Q: What does rev-vdW-DF2 give for the elementary step CHCHCCCHCHC* + * → CCHCHCC* + C$_{2}$H$_{2}$* on Ir(100)?
A: The C–C distance at the transition state (breaking bond) is 2.02 Å, the absolute value of the transition-state imaginary frequency, frozen slab is 468 cm-1, the net QTAIM charge on the adsorbate in the transition state is -1.02 e and the E$_{ZPE}$(TS) − E$_{ZPE}$(IS) is -0.07 eV.